DFT results

compound; case; method; remark; result
hydroxylated monoclinic HfO2(-111) slab with a terminal OH density of 2.3 nm⁻² and a bridging OH density of 2.3 nm⁻²; inhibitor layer of aniline (bound by aniline + OH* → C6H6N* + H2O), 1.31 nm² cell; HSE06-D3(BJ)//r2SCAN+rVV10; r2SCAN+rVV10 missed its lab check on layers' densities and losses; stepwise reaction energy per added molecule for a coverage increase from 0 to 0.8 molecules/nm² -0.04 eV
bare Ru(0001) slab; "tricarbonyl(trimethylenemethane)ruthenium adsorbed on a full inhibitor layer of FC6H4NH2 (bound by FC6H4NH2 → C6H5NF* + ½ H2; 2.5 per nm²), 1.57 nm² cell"; rev-vdW-DF2//r2SCAN+rVV10; not checked against measurements; molecular adsorption energy (negative if bound) -0.56 eV
bare Cu(111) slab; "reaction [C6H6N]* + Ru(acac)2(CO)2 → acac* + [C6H6N]Ru(acac)(CO)2 (Ru(acac)2(CO)2 = bis(acetylacetonato)dicarbonylruthenium) at a full inhibitor layer of aniline (bound by aniline → C6H6N* + ½ H2; 5.4 per nm²), 1.48 nm² cell, gas at 10 Pa"; transition-state theory on optB88-vdW//r2SCAN+rVV10; "not checked against measurements; a surface atom is drawn up, over an unknown barrier; from a constrained structure, not a true saddle; with estimated vibrations"; "E_a(from adsorbed state, 250 °C) in the Arrhenius rate law 2.67 eV; log10 of the rate constant from the adsorbed state in s⁻¹ at 250 °C -12.9; log10 of the reaction probability per impingement at T = 250 °C -25.9"
bare TiN(100); "RuO4 adsorbed on a full inhibitor layer of 2,2,6,6-tetramethyl-3,5-heptanedione (enol) (bound by Hthd → C11H19O2* + ½ H2; 1.7 per nm²), 1.78 nm² cell, gas at 10 Pa"; transition-state theory on r2SCAN+rVV10; "not checked against measurements; its electronic state is in doubt; with estimated vibrations"; base-10 logarithm of the equilibrium fractional coverage of the intact adsorbate at 250 °C, without reactions 0.0